r²SCAN+rVV10 on rescaled r²SCAN geometries predicts that one oxygen atom captured by a single vacancy in Os (P6₃/mmc) (O coordinated by 3 Os, vacancy formation energy included, O from H₂O releasing H₂) (remark: not checked against measurements) has a solution energy (without zero-point energy) of 4.84 eV and a solution energy (with zero-point energy from r2SCAN) of 4.63 eV.
DFT-r2SCAN gives helium trapped by the nitrogen vacancy in TiN (Fm3̄m) (He neighbors: 3 Ti + 3 N, incl. vacancy formation energy, μ(He) from He(g), μ(N) from elemental N) (remark: not checked against measurements) a solution energy (without zero-point energy) of 6.54 eV and a solution energy (with zero-point energy) of 6.63 eV.
RPBE on r²SCAN geometries predicts that an extra B atom in amorphous Ta50Si20N30 (relaxed from the largest voids, mean over sites) (remark: not checked against measurements; a learned potential made the glass; the glass settled further at some sites) has a solution energy (against bulk B) of 0.41 eV.
DFT-r2SCAN predicts that a substitutional Ti impurity at the Ta site in TaN (P6̄m2) (remark: not checked against measurements) has a solution energy (against bulk Ti and bulk Ta) of -0.75 eV.